| compound | case | theory | remark | result |
|---|---|---|---|---|
| InGaZnO<sub>4</sub> (amorphous, quench rate = 3 K/ps) | 24 Zn atoms, pristine, quenched model 6 | r²SCAN | not checked against measurements; a learned potential made the glass | initial-state contribution to the zinc 1s binding-energy shift, averaged over the 16 atoms bonded to 4 O and referenced to the average of all zinc atoms 0.00 eV; initial-state contribution to the zinc 1s binding-energy shift, averaged over the 7 atoms bonded to 5 O and referenced to the average of all zinc atoms -0.12 eV |
| In-Ga-Zn oxide (amorphous, 1:3:6 metal atomic ratio) | 42 Zn atoms, pristine, quenched model 7 | r²SCAN | not checked against measurements; a learned potential made the glass | initial-state contribution to the zinc 1s binding-energy shift, averaged over the 38 atoms bonded to 4 O and referenced to the average of all zinc atoms 0.00 eV; initial-state contribution to the zinc 1s binding-energy shift, averaged over the 3 atoms bonded to 5 O and referenced to the average of all zinc atoms -0.16 eV |